First-principles data

Crystal  Space group  Case  expt.  Functional  Remark  Result
orthorhombic Ag5Ni3  Amm2  -  -  r2SCAN  -  electronic density of states near the Fermi level (within about 0.2 eV) 0.593 states/eV per atom; DOS spin polarization near E_F -44.54 %; largest atomic spin magnetic moment 0.614 Bohr magnetons
tetragonal W2RuPt  P4/mmm  -  -  HSE03  doubtful  electronic density of states near the Fermi level (within about 0.2 eV) 0.383 states/eV per atom
cubic Y2Ir6B  Fm-3m  -  -  mTASK  -  electronic density of states near the Fermi level (within about 0.2 eV) 0.395 states/eV per atom
rhombohedral AgCSe3  R-3c  -  -  HSE06  -  electronic density of states near the Fermi level (within about 0.2 eV) 0.310 states/eV per atom
CoRuAl  I4mm  -  -  LDA  -  electronic density of states near the Fermi level (within about 0.2 eV) 1.012 states/eV per atom; ⟨v_F⟩ 2.402 10⁵ m/s; DOS spin polarization near E_F -7.89 %; largest atomic spin magnetic moment 1.292 Bohr magnetons; E_MCA (positive: easy axis, negative: easy plane) 0.201 meV/atom; MAE per unit volume (positive for easy-axis anisotropy) 2.608 MJ/m³
β-WP2  -  [001], [100] shear strain component = +4.5%  -  PBEsol  -  electronic density of states near the Fermi level (within about 0.2 eV) 0.181 states/eV per atom; strain energy E_s 14.96 meV/atom; shear stress 7.284 GPa
monoclinic ZrMoSe4  Cm  lattice parameters set to TiMoSe4 values  -  optB88-vdW  -  electronic density of states near the Fermi level (within about 0.2 eV) 0.494 states/eV per atom
Zr2VW3  P4/mmm  -  -  mBEEF  -  electronic density of states near the Fermi level (within about 0.2 eV) 1.345 states/eV per atom
tetragonal FeCo2Pt  P4/mmm  -  -  PBEsol+SOC  -  electronic density of states near the Fermi level (within about 0.2 eV) 1.051 states/eV per atom; largest atomic spin magnetic moment 2.706 Bohr magnetons; largest orbital moment magnitude on any atom 0.075 Bohr magnetons
cubic Fe3Ni  Pm-3n  -  -  PBEsol+SOC  -  electronic density of states near the Fermi level (within about 0.2 eV) 1.179 states/eV per atom; largest atomic spin magnetic moment 2.487 Bohr magnetons; largest orbital moment magnitude on any atom 0.057 Bohr magnetons
rhombohedral Te3As4  R-3m  -  -  r2SCAN+D4  doubtful: the average over energy may be far from the value at the Fermi level itself, and can even change the other way  electronic density of states near the Fermi level (within about 0.2 eV) 0.095 states/eV per atom
NbC  F-43m  -  NbC (Fm-3m): Young's modulus = 580 GPa, Poisson's ratio = 0.22 (298 K); NbC (cubic, Fm-3m): shear modulus = 200 GPa (293 K)  r2SCAN  -  electronic density of states near the Fermi level (within about 0.2 eV) 0.435 states/eV per atom; ⟨v_F⟩ 5.937 10⁵ m/s; G_Hill 76.84 GPa; E_VRH 206.1 GPa; energy difference ΔE vs. the rock salt (B1) structure 541.5 meV/atom; Poisson's ratio (Voigt–Reuss–Hill average) 0.341